Simulation summary

When SiF4 [I-43m] is calculated with PBE+D3, the magnetic moment is 0.00 Bohr magnetons per atom.